HSE06 on r2SCAN+rVV10 geometries gives MoS2, 6 layers, AbA CaC AbA BcB CaC AbA stacking (stacking sequence read from the bottom up, capital letters denote anions) (remark: not checked against measurements) a fraction of the VBM state localized on layer 6 from the bottom of 14 %, a conduction band minimum at K relative to the top vacuum level of -4.423 eV, a contribution of layer 1 from the bottom to the conduction band minimum of 0.00 %, a contribution of layer 2 from the bottom to the conduction band minimum of 100 %, a contribution of layer 3 from the bottom to the conduction band minimum of 0.00 % and a contribution of layer 4 from the bottom to the conduction band minimum of 0.00 %.

DFT-r2SCAN gives a freestanding (11-20) thin film (t = 1.13 nm) of Mo1 P1 (P-6m2) (slab of 7 atomic layers, ordered O adlayer (5.6 atoms/nm²) on the top surface, 300 K, transport along [0001], projected onto atomic spheres) (remark: magnetic here, unlike the bulk, perhaps spuriously; functionals differ widely on its moments) a G_layer/G_total (ballistic, layer 6 from the top, Mo/P) of 12.6 % and a G_layer/G_total (ballistic, layer 7 from the top, Mo/P) of 18.9 %.

DFT-r2SCAN predicts that a Tc_Si center in β-Si3N4 (total magnetic moment 2 μB for q = +1 and 1 μB for q = 0) has a generalized coordinate change ΔQ, charge states +1/0 of 1.18 amu^½ Å and a max. atomic displacement, +1/0 of 0.10 Å.

r2SCAN ΔSCF on r2SCAN+rVV10 geometries predicts that a Sn atom (in ClHOSn; bonded to O and Cl, and to 2 O of the surface) of the adsorbed product of the step O-SnCl3* + H2O → O-SnCl2(OH)* + HCl (earlier: SnCl4 binds at O-H and loses Cl as HCl) on (0001) face of wurtzite-structure ZnO after hydroxylation, carrying 5.6 OH bridges per nm² (coverage = 0.92/nm2) (remark: its lab check passed, but had no case like this; the slab has an unscreened polarization field; the slab's own field lowers the top's lines by roughly 0.2 eV against the substrate's; its calibration, in a metal, may not carry over; the product may have lower forms; less sure, as electrons probably drifted into a level that the hole pulls down) has a BE(Sn 3d5/2) relative to E_vac of the surface prior to adsorption (single-line experimental calibration) of 490.01 eV.

DFT (LDA) predicts that tetragonal (P42/nmc) ZrO2 with La on 6.25% of the cation sites and compensating vacancies on 1.56% of the O sites (clamped to the polar phase's (001) plane at -3% biaxial strain, in its own lowest orientation, one quasi-random Zr30La2O63 cell) (remark: the same calculation in r2SCAN+rVV10 missed its lab check) has an energy relative to the polar orthorhombic Pca2_1 film of -42.7 meV per formula unit.

RPBE//rev-vdW-DF2 gives the reaction Rh(C2H4)2Cp(g) + 5/2 N2H4(g) → Rh(s) + 2 C2H4(g) + 5 HCN(g) + 5 H2(g) (remark: this method missed its lab check, putting depositions too far uphill) a ΔE_elec of reaction of 4.47 eV, a reaction free energy at 200 °C with each gas at 1 bar of -2.89 eV, a reaction free energy at 300 °C with each gas at 1 bar of -4.11 eV and a reaction free energy at 400 °C with each gas at 1 bar of -5.34 eV.

r2SCAN+rVV10 with HSE06 band edges predicts that a H_i center in Al4 As1 Sb3 (P-43m) (atomically ordered alloy) (remark: a lower state may be missing; unreliable, as a larger cell changes the relaxation energy greatly) has a lattice relaxation energy for hole capture by the 0 charge state of 0.27 eV and an avg. phonon energy (h⁺ capture at q = 0) of 140 meV.

rev-vdW-DF2 predicts that substitutional Ir on one Si site 2.7 Å below the Si-terminated IrSi(011) surface (b < a < c setting) (remark: a whole plane shifted sideways, so it may depend on the slab's size) has a signed vertical distance of Ir above the clean slab's top atoms of -2.53 Å, an Ir displacement from the ideal lattice site of 0.16 Å, a distance from the Ir atom to its nearest Ir neighbor of 2.51 Å, a d_min(Ir–Si) of 2.69 Å, an Ir Bader charge of -0.05 e and a maximum host-atom displacement Δr_max of 0.53 Å.